{"compound": "L12 Co₃Nb", "space_group": "#221", "system": "ε_[001] = -0.8%, uniaxial", "method": "N12", "volume [Å³ per atom]": 12}
{"compound": "CoCsBr₃", "space_group": "#194", "method": "MACE-MPA-0 (machine-learned potential)", "volume [Å³ per atom]": 34}
{"compound": "Tl₃Ti₅", "space_group": "#65", "method": "PET-OMat-S (machine-learned potential)", "remark": "without LO-TO splitting", "top optical phonon [cm⁻¹]": 222}
{"compound": "C11b AlCr₂", "system": "uniaxial [001] strain of +1.5%, laterally clamped", "method": "HSE06 hybrid DFT", "density of states within about 0.2 eV of the Fermi level [states/eV per atom]": 0.452, "mean Fermi velocity [10⁵ m/s]": 5.048}
{"compound": "In₄Y₆CdMg", "space_group": "#123", "method": "r2SCAN meta-GGA", "density of states within about 0.4 eV of the Fermi level [states/eV per atom]": 0.595, "shear modulus (Hill average) [GPa]": 31.32, "Young's modulus (Hill average) [GPa]": 79.93, "elastic constant C11 [GPa]": 79.45, "elastic constant C12 [GPa]": 47.80, "elastic constant C13 [GPa]": 50.70}
{"compound": "LiAg2TaSe4", "space_group": "P222", "method": "SevenNet-0 (machine-learned potential)", "volume [Å³ per atom]": 28}
{"compound": "Ti2Se3Te", "space_group": "P-6m2", "system": "+2.4% uniaxial strain along [0001], other dimensions held", "method": "HSE06+D3(BJ)", "calculated band gap [eV]": 0.0}
{"compound": "CdAuHf₄C₂", "space_group": "#187", "method": "MACE-MPA-0 (machine-learned potential)", "lowest optical phonon at the zone centre (negative if imaginary) [cm⁻¹]": 35.42}
{"compound": "BeHgZn2S3Se", "space_group": "Cm", "method": "GGA-PBEsol", "transverse speed of sound in a polycrystal [km/s]": 2.267, "elastic Debye temperature [K]": 278.6}
{"compound": "SnInTe₂", "space_group": "#123", "method": "r2SCAN meta-GGA", "density [g/cm³]": 6.480, "mean distance to the nearest neighbour [Å]": 3.146, "lattice constant a [Å]": 4.461, "lattice constant c [Å]": 6.292, "mean distance from the Sn site to its 6 nearest neighbours [Å]": 3.152}
{"compound": "RuCs₃O₄", "space_group": "#139", "method": "WC", "density of states within about 0.2 eV of the Fermi level [states/eV per atom]": 0.657, "spin polarisation near the Fermi level [%]": 99.40, "largest spin moment on one atom [μB]": 0.425}
{"compound": "AlGaNSb", "space_group": "#156", "method": "RPA@r2SCAN", "energy of formation [eV per atom]": 0.0}